a mean-field microkinetic model on optB88-vdW//rev-vdW-DF2 (worse than guessing on published processes) run on thermal ALD of CuAl on Al/Cu-terminated η2-CuAl(001) (axes b < c < a) from Cu(dmap)2, then AlCl3, then H2, doses: 10 Pa for 2 s then 100 Pa for 10 s then 100 Pa for 10 s, with 5 s purges, dmap: 1-dimethylamino-2-propoxide (remark: this model missed its lab check; growth from the precursor alone may be false; the precursor already loosens a ligand as it lands; the model has no sink for the precursor's carbon, so any that stays limits growth; saturation is unsure, as dense layers rebuild the surface; no growth of CuAl; that may be false, as this functional puts deposition too far uphill) finished: net Al growth per cycle (100 °C) = 0.00 atoms/nm², net Cu growth per cycle (100 °C) = 0.031 atoms/nm²
a mean-field microkinetic model on optB88-vdW//rev-vdW-DF2 (worse than guessing on published processes) run on thermally driven ALD of Ni2Al3 on (10-11)-oriented, Al-terminated Ni2Al3 with the pulse sequence Ni(MeNC(Me)NMe)2 → Al(C2H5)3, doses: 10 Pa for 2 s then 100 Pa for 10 s, with 5 s purges, Me-amd: N,N'-dimethylacetamidinate (remark: this model missed its lab check; growth from the precursor alone may be false; the precursor already loosens a ligand as it lands; the model has no sink for the precursor's carbon, so any that stays limits growth; saturation is unsure, as dense layers rebuild the surface; no growth of Ni2Al3, with solid C favoured; that may be false, as this functional puts deposition too far uphill; the co-reactant alone keeps depositing its own metal) finished: net Al growth per cycle (200 °C) = 0.00 atoms/nm², net Ni growth per cycle (200 °C) = 0.00 atoms/nm², net Al growth per cycle (300 °C) = 0.018 atoms/nm², net Ni growth per cycle (300 °C) = 0.020 atoms/nm²